First-principles data

O_i point defect near the interface of a-HfO₂ on a-Al₂O₃, in amorphous Al₂O₃, 1.9 Å from interface 1, coordinated by 1 Al and 2 Hf in charge state +2 and by 2 Al and 1 Hf in charge state -2; TASK (remark: one site in one model; shallow levels aren't counted; the defect moves or rebonds away from this site; its depth differs with its charge); stable charge state at the VBM of amorphous HfO₂: 2 e; q(E_F = E_CBM), a-HfO₂: -2 e